Q: What does HSE06 give for BaPb3O4 in P-62c (remark: doubtful: it includes the strain energy of another functional's geometry)?
A: The E_f is -1.52 eV/atom.

Q: What does r²SCAN+D3(BJ) give for SrPtCl6 in R-3m, rhombohedral?
A: The E_f is -1.47 eV/atom.